{"formula": "LiBe2(BO3)F2", "sg": "P21", "xc": "r2SCAN", "theoretical density [g cm⁻³]": 2.16, "energy relative to competing phases [meV per atom]": 56, "E_coh [eV atom⁻¹]": 5.84}
{"formula": "RbCl (rubidium chloride)", "sg": "Pm-3m", "xc": "r²SCAN+U+rVV10", "theoretical density [g cm⁻³]": 3.42, "measured": "RbCl (cubic, Fm-3m): density = 2.76 g/cm³ (298 K)"}
{"formula": "PdNd2As2", "sg": "P6_3/mmc", "xc": "r2SCAN", "theoretical density [g cm⁻³]": 7.55, "energy relative to competing phases [meV per atom]": 0, "DOS(EF) [per eV per atom]": 0.25}
{"formula": "GdLiS2", "sg": "R-3m", "xc": "r2SCAN", "theoretical density [g cm⁻³]": 4.53, "energy relative to competing phases [meV per atom]": -32, "E_coh [eV atom⁻¹]": 4.95}
{"formula": "Cr5BaSe8", "sg": "C2/m", "xc": "PBE", "theoretical density [g cm⁻³]": 5.79, "energy relative to competing phases [meV per atom]": 25, "E_coh [eV atom⁻¹]": 3.82, "DOS(EF) [per eV per atom]": 0.54}
{"formula": "RhNi3Ge3Sb", "sg": "Pm", "xc": "r2SCAN", "theoretical density [g cm⁻³]": 8.68, "energy relative to competing phases [meV per atom]": 47, "E_coh [eV atom⁻¹]": 4.50, "DOS(EF) [per eV per atom]": 0.39}
{"formula": "HfLuN2Br", "sg": "R-3m", "xc": "r²SCAN+rVV10", "theoretical density [g cm⁻³]": 8.71, "energy relative to competing phases [meV per atom]": -19, "E_coh [eV atom⁻¹]": 6.52}
{"formula": "PdCoP6", "sg": "C2/m", "xc": "r2SCAN", "theoretical density [g cm⁻³]": 4.69, "energy relative to competing phases [meV per atom]": 72, "E_coh [eV atom⁻¹]": 4.01, "DOS(EF) [per eV per atom]": 0.43}
{"formula": "Ru3LuSi2", "sg": "P6/mmm", "xc": "r2SCAN", "theoretical density [g cm⁻³]": 9.43, "energy relative to competing phases [meV per atom]": 116, "E_coh [eV atom⁻¹]": 6.08, "DOS(EF) [per eV per atom]": 0.59}
{"formula": "Eu2LiSbO6", "sg": "R3", "xc": "r2SCAN", "theoretical density [g cm⁻³]": 7.03, "energy relative to competing phases [meV per atom]": 89, "E_coh [eV atom⁻¹]": 5.03}
{"formula": "TlS (thallium monosulfide)", "sg": "Cmce", "xc": "r²SCAN+rVV10", "theoretical density [g cm⁻³]": 7.54, "energy relative to competing phases [meV per atom]": 6, "E_coh [eV atom⁻¹]": 3.04, "measured": "TlS (tetragonal, I4/mcm): density = 7.61 g/cm³"}
{"formula": "CuSr2O2Br2", "sg": "I4/mmm", "xc": "r²SCAN+rVV10", "theoretical density [g cm⁻³]": 5.26, "E_coh [eV atom⁻¹]": 4.62}
{"formula": "GaLiSi", "sg": "F-43m", "xc": "r2SCAN", "theoretical density [g cm⁻³]": 3.46, "energy relative to competing phases [meV per atom]": 8, "E_coh [eV atom⁻¹]": 3.27}
{"formula": "PtSnO4", "sg": "I41md", "xc": "r2SCAN", "theoretical density [g cm⁻³]": 9.10, "energy relative to competing phases [meV per atom]": 18, "E_coh [eV atom⁻¹]": 4.61}
{"formula": "Cr2PdLi2O8", "sg": "P-1", "xc": "r2SCAN", "theoretical density [g cm⁻³]": 3.70, "energy relative to competing phases [meV per atom]": 8, "E_coh [eV atom⁻¹]": 4.60}
{"formula": "MnMoB2", "sg": "I4_1md", "xc": "r2SCAN", "theoretical density [g cm⁻³]": 7.48, "energy relative to competing phases [meV per atom]": 28, "E_coh [eV atom⁻¹]": 5.78, "DOS(EF) [per eV per atom]": 0.34}